First-principles data

r²SCAN + spin-orbit coupling gives Cu3Ta7O19 [P63/m] (remark: The undoped crystal's own electrons and holes change the coefficient by 10 μV/K or more up to 10¹⁸ per cm³ at 900 K, and the second set's often at heavier doping and lower temperature too. Those values hang on the gap, and on giving electrons and holes the same relaxation time. r2SCAN usually makes a gap too narrow. In the DFT code and without spin-orbit coupling, HSE06 gives these bands a gap of 2.45 eV) an intrinsic thermopower at 600 K of -914 uV/K. r²SCAN + spin-orbit coupling gives YTe2 [P4/nmm, No. 129] (remark: The undoped crystal's own electrons and holes change the coefficient by 10 μV/K or more up to 10²⁰ per cm³ at 300 K, up to 10²¹ at 600 K and up to 10²¹ at 900 K, and the second set's often at heavier doping and lower temperature too. Those values hang on the overlap, and on giving electrons and holes the same relaxation time. r2SCAN can close a real gap) an intrinsic thermopower at 600 K of 2 uV/K.